With DFT (r2SCAN), we obtain for Ba2 Cl1 Ho1 O3 in #129 (remark: 4f levels left out) an energy above the hull (EAH) of 0.0 meV per atom and a density ρ of 6.11 g cm⁻³.
With DFT (r2SCAN), we obtain for Mn1 Na2 Se4 U1 in #10 a hole effective mass along the b axis of 0.64 m_0.
With r2SCAN+U shifted to the HSE06 gap, we obtain for brownmillerite Sr2Mn2O5 in #46 a refractive index along the a axis at 589 nm of 2.36, a refractive index at 589 nm for light polarized along b of 2.34 and a refractive index at 589 nm for light polarized along c of 2.67.
Calculations on Co1 Pt1 Si4 Y2 in #38 with DFT (r2SCAN) (remark: metallic, and in good metals electrons carry most of the heat) yield a K/G of 2.40, a speed of sound (longitudinal) of 5.62 km s⁻¹, a v_t of 2.91 km s⁻¹, an average speed of sound of 3.26 km s⁻¹, a Debye temperature θ_D of 377 K and a κ_min of 0.96 W/m-K.
Calculations on Y5BS4 in I4/m with DFT (r2SCAN) yield a distance between the nearest yttrium and boron atoms of 2.58 angstrom and a distance between the nearest yttrium and sulfur atoms of 2.76 angstrom.
Calculations on Li4Ga3Si3O12Cl in P-43n with DFT (r2SCAN) yield a distance between the nearest silicon and oxygen atoms of 1.63 angstrom, a distance between the nearest gallium and oxygen atoms of 1.83 angstrom, a distance between the nearest lithium and oxygen atoms of 2.00 angstrom and a distance between the nearest lithium and chlorine atoms of 2.52 angstrom.
Calculations on CoSiF6·6H2O in P-1 with r2SCAN+U+rVV10 yield an energy separation to the next valence band of the same spin of 0.03 eV and an energy distance to the opposite-spin VBM of 0.50 eV.
Calculations on Y2W4Zn3C3 in C2/c with DFT (r2SCAN) yield a mean Bader charge on yttrium atoms of 1.65 e, a mean Bader charge on tungsten atoms of 0.83 e, a mean Bader charge on zinc atoms of -0.51 e and a mean Bader charge on carbon atoms of -1.70 e.
Calculations on Cr1 Ga2 Ti8 in #71 with DFT (r2SCAN) yield a distance between the nearest titanium and chromium atoms of 2.37 angstrom, a distance between the nearest titanium and gallium atoms of 2.78 angstrom and a smallest titanium–titanium separation d_min of 2.78 angstrom.
Calculations on Ba2Mg4GeSi3 in P-4m2 with DFT (r2SCAN) yield a magnitude of C_Q(Ge) of 93.3 MHz and a highest-frequency Ge NQR line of 15.6 MHz.
With r2SCAN+U, we obtain for Mn2 O6 Pa1 in #139 an abs(m_spin) on Mn (SOC) of 2.98 Bohr magnetons.
Calculations on S8 Ta5 in #194 with hybrid DFT (HSE06) yield a maximum absolute site-projected moment within Ta spheres of 0.75 Bohr magnetons.
With DFT (r2SCAN), we obtain for SrLaGe4 in I-4m2 a mean Bader charge on strontium atoms of 1.38 e, a mean Bader charge on lanthanum atoms of 1.49 e and a mean Bader charge on germanium atoms of -0.72 e.
Calculations on Mg1 Ni2 in #194 with DFT (r2SCAN) yield an electric field gradient V_zz at Mg of -0.21 ×10²¹ V/m², an electric field gradient asymmetry η at the magnesium nucleus of 0.00, a magnitude of C_Q(Mg) of 1.02 MHz and a highest-frequency Mg NQR line of 0.305 MHz.
Calculations on Ag2 Sn1 Zn1 in #123 with DFT (r2SCAN) yield a free-carrier plasma energy without interband screening of 8.48 eV, a minimum unscreened ħω_p over polarizations of 8.26 eV, an energy of the lowest plasmon mode of 10.84 eV, a plasmonic quality factor −ε_1/ε_2 at 633 nm of 0.96, a percentage of solar radiation absorbed by an opaque slab of 21 % and a fraction of daylight transmitted by a 10-nm-thick film of 22 %.
With DFT (r2SCAN), we obtain for Ge8 Rh1 Sc4 in #25 a R(450 nm) of 53 %, a R(550 nm) of 54 %, a R(633 nm) of 53 % and a R(650 nm) of 53 %.
Calculations on Ba1 Ir2 Si2 in #139 with DFT (r2SCAN) yield an ε_2^inter(0.5 eV) of 15, an ε_2^inter(0.75 eV) of 16, an ε_2^inter(1 eV) of 15, an ε_2^inter(1.25 eV) of 17, an ε_2^inter(1.5 eV) of 20 and an ε_2^inter(2 eV) of 12.
With r2SCAN+rVV10, we obtain for KTbSnCl6 in P-31c a formation energy from the elements of -2.1 eV per atom.
Calculations on Sr2ScPuO6 in P21/c with DFT (r2SCAN) yield a formation energy from the elements of -3.4 eV per atom.
Calculations on Br2 Cl2 Mn1 Tl2 in #12 with r2SCAN+U+rVV10 shifted to the HSE06 gap yield a lowest photon energy with direct absorption coefficient α_dir ≥ 1 μm⁻¹ of 4.12 eV, a calculated optical absorption onset relative to E_g of 0.47 eV, a lowest photon energy with direct absorption coefficient α_dir ≥ 10 μm⁻¹ of 4.55 eV, a 589 nm absorption coefficient due to k-conserving transitions of 0.00 per μm and a η_max of an ideal 0.5 μm thick solar cell (direct transitions only) of 0.0 %.
With DFT (r2SCAN), we obtain for Hf4AlGe in I422 an electric field gradient V_zz at Hf of -12.2 ×10²¹ V/m², an electric field gradient asymmetry η at the hafnium nucleus of 0.10, a magnitude of C_Q(Hf) of 994 MHz, a highest-frequency Hf NQR line of 213 MHz, an electric field gradient V_zz at Al of 3.31 ×10²¹ V/m² and an electric field gradient asymmetry η at the aluminum nucleus of 0.00.
With DFT (r2SCAN), we obtain for Ge4 Pt1 Rh1 in #15 a 4p orbital population per Ge atom (occupied states) of 2.5 and a centroid of the occupied Ge 4p PDOS (E_F = 0) of -3.53 eV.
Calculations on Sb1 Se2 in #166 with r2SCAN+rVV10 yield an ε_2^inter(3 eV) of 15 and an ε_2^inter(5 eV) of 11.
Calculations on B2 Ba2 O6 V1 in #12 with r2SCAN+U yield an effective electron mass at 23° to the [101] direction of 0.70 m_0, an electron effective mass along [010] of 1.6 m_0 and an effective electron mass at 2° to the [10−1] direction of 3.3 m_0.